1. monoclinic Ba$_2$Ca$_2$Cd$_2$AsPBi$_2$ in No. 8: HSE06 avg. distance from As to its 8 NNs 3.125 angstrom, avg. distance from P to its 8 NNs 3.090 angstrom
2. Ti6As2O in C2/m: r2SCAN avg. distance from As to its 8 NNs 2.599 angstrom
3. orthorhombic Au$_3$Ba$_6$SbAs$_2$ in No. 71: HSE06 avg. distance from As to its 8 NNs 3.465 angstrom